Q: What does rev-vdW-DF2 give for AlH(Me-amd) adsorbed on Cu(111) (Me-amd: N,N'-dimethylacetamidinate) (remark: this method missed its lab check)?
A: The formation energy relative to Al(s), CH4(g), NH3(g) and H2(g) is 2.42 eV.

Q: What does RPBE//rev-vdW-DF2 give for CN on Ru(10-11) (remark: the same calculation in rev-vdW-DF2 missed its lab check)?
A: The E_f [CH4(g)/NH3(g)/H2(g) reference] is 1.79 eV.